DFT results

diamond cubic Si [Fd-3m], As on Si's site next to Pt on Si's site, charge -1, spin 1, about C3v symmetry, nucleus: Pt with 3 Si at 2.31 Å and 1 As at 2.42 Å, part of the defect and with the most spin by HSE06 hybrid DFT (remark: transition-metal guests' couplings missed their lab check; the ground state is unsure; sensitive to the k-mesh; much of the isotropic part may be the PAW potential's error; the orbital term is left out, and may be large) -> ¹⁹⁵Pt hyperfine A-tensor eigenvalue closest to zero -178 MHz, principal component of A(¹⁹⁵Pt) with the middle absolute value -178 MHz, largest-magnitude principal value of the ¹⁹⁵Pt hyperfine tensor -607 MHz, core-polarization part of the isotropic ¹⁹⁵Pt hyperfine coupling -132 MHz